formula & case & theory & remark & ground-state intrinsic atomic orbital (IAO) charge on the silicon atom [e] \\
\hline
structural model 2 of SiO2 on (110)-oriented Si & Si atom (bonded to 4 O at 1.61 to 1.63 Å; 0.4 Å into the amorphous SiO2 from the interface) in a stack & HSE06 & one small model of the interface & 1.82 \\